According to r²SCAN, Rh2 Si2 Y1 in I4/mmm has a shear modulus of elasticity of 96 GPa and an elastic modulus of 242 GPa.
At the r²SCAN level, a (211)-oriented surface of Co1 Fe8 in I4/mmm shows a surface energy γ of 2.7 J m-2.
At the AFQMC on the volume (against r2SCAN) level, Mg3SbN in Pm-3m shows an auxiliary-field quantum Monte Carlo correction to the volume of -0.2 %.
At the r²SCAN level, In7 Sc1 in Fm-3m shows a calculated density of 7.15 g/cc, an energy of cohesion of 2.75 eV atom⁻¹ and a N(E_F) of 0.47 per eV per atom.
At the PBEsol+DMFT at 600 K with a fixed double counting, paramagnetic level, Al1 Fe6 Ge1 in P4/mmm shows a DMFT gap in the paramagnetic phase of 0.0 eV, a DMFT mass renormalization of 4.29, a coefficient of the T-linear electronic heat capacity per formula unit in DMFT of 251.4 mJ/(mol K²), a largest equal-time local moment ⟨m_z²⟩^(1/2) from dynamical mean-field theory (DMFT) of 2.27 Bohr magnetons and a largest long-lived local moment along one axis in paramagnetic DMFT of 1.68 Bohr magnetons.
According to GGA-PBEsol, Heusler MgNi2In in Fm-3m has a formation energy of -0.2 eV atom⁻¹.
According to r2SCAN+rVV10, a (110)-oriented surface of H1 K1 S3 in P2_1 has a surface energy γ of 0.3 J m-2.
At the the RPA on formation and cohesion (on r2SCAN's orbitals) level, Ga2 Mo1 in Fddd shows a ΔE_f^RPA of -0.15 eV atom⁻¹ and a RPA atomization energy per atom of 4.08 eV atom⁻¹.
At the r2SCAN+rVV10 level, a (112)-oriented surface of Ac1 Ag1 Bi2 in P4/nmm shows a surface energy γ of 0.8 J m-2.
At the r2SCAN+rVV10 level, ordered In0.5Ga0.5N in I-42d shows a mean atomic volume of 13 Å³/atom.
According to r²SCAN, Ag1 As1 O3 in R-3 has a net magnetic moment μ of 0.0 μB per atom.
At the r²SCAN level, cubic Laves phase GdNi2 shows a B_0 of 125 GPa.
According to r2SCAN+U, Cu2 O5 Y2 in Pna2_1 has a largest altermagnetic band splitting of 0.07 eV, a mean altermagnetic band splitting of 0.005 eV and an altermagnetic (AM) stabilisation energy ΔE = min(E_non-AM) − min(E_AM) of 0.2 meV per magnetic atom.
According to G₀W₀@r2SCAN, LiCl in P63mc (start: r²SCAN) has a min. E_g^dir (G0W0, r2SCAN start) of 9.38 eV and an E_g,dir − E_g (G0W0 on r2SCAN) of 0.00 eV. When LiCl (rock salt, Fm-3m) is measured, the band gap is 9.4 eV (mostly low-temperature values).
According to r2SCAN+rVV10, As1 Cd1 Na1 in Pnma has a formation energy of -0.5 eV atom⁻¹.
According to r2SCAN+rVV10, Nd1 Ru1 Si3 in I4mm has a calculated density of 6.25 g/cc, a decomposition energy (negative if stable) of 13 meV per atom and a N(E_F) of 0.34 per eV per atom.
At the r²SCAN level, Cl6 Cs2 Li1 Sb1 in Fm-3m shows a calculated density of 3.46 g/cc, a decomposition energy (negative if stable) of 7 meV per atom and an energy of cohesion of 3.12 eV atom⁻¹.
According to r²SCAN, Ag6 Al1 in C2/m has a mean atomic volume of 17 Å³/atom.
At the r²SCAN level, scheelite-type NaYMo2O8 in I-4 shows a shear modulus of elasticity of 40 GPa and an elastic modulus of 104 GPa.
At the diffusion Monte Carlo on cohesion (with LDA's fixed nodes, against r2SCAN) level, Ba3 P6 Si4 in P2_1/m shows a ΔE_coh (DMC − DFT) of -0.10 eV atom⁻¹.
According to r²SCAN, Co1 Hf5 in Cmcm has a calculated electronic band gap of 0.0 eV.
At the r²SCAN level, Cu1 Hf1 K1 S3 in Cmcm shows a shear modulus of elasticity of 29 GPa and an elastic modulus of 72 GPa.
At the G0W0 with spin-orbit coupling level, zinc blende BAs shows a calculated electronic band gap of 2.0 eV. In experiments on it, the band gap is 1.8 eV (approximate value).
According to r²SCAN, B3 Co1 Mo3 in Cmcm has a mean atomic volume of 10 Å³/atom.
According to r²SCAN, O12 Y1 Zr5 in P1 has a formation energy of -3.6 eV atom⁻¹.
According to r²SCAN, Bi4 Sr1 Th3 in Cmmm has a net magnetic moment μ of 0.0 μB per atom.
According to r²SCAN, S1 Sb3 Sc5 in P6_3/mcm has a maximum local moment m_max of 0.18 Bohr magnetons, a saturation magnetization of 0.00 T, a magnitude of the spin polarisation of the Fermi-level density of states of 0.00 % and a FM stabilisation energy against the most favourable competing order of -4 meV per magnetic atom.
According to LAK, P1 Sr1 in P-62m has a calculated density of 3.40 g/cc and a decomposition energy (negative if stable) of -48 meV per atom.
According to r²SCAN, Co2 Ga1 Sn1 in Fm-3m has a net magnetic moment μ of 0.4 μB per atom.
At the r²SCAN level, Fe5 Sn7 in I4mm shows a shear modulus of elasticity of 39 GPa and an elastic modulus of 98 GPa.
According to r²SCAN, Al3 Ni4 Zn1 in Pmmm has a B_0 of 174 GPa.
At the AFQMC on cohesion (with the RPA's size correction) level, rock-salt MgSe in Fm-3m shows an auxiliary-field QMC cohesive energy E_coh of 3.595 eV atom⁻¹ and a proportion of the cohesion energy arising from correlation effects of 34 %. Measurements on MgSe (phase not stated) find a cohesive energy of 662 kJ/mol, or 3.43 eV per atom (heats of formation).